Calculated properties

HSE06 hybrid DFT run on CdCu4S4Se [R3m] finished: computed energy gap = 0.00 eV
HSE06 hybrid DFT run on ordered W0.5Mo2.5Al [P-4m2] finished: computed energy gap = 0.00 eV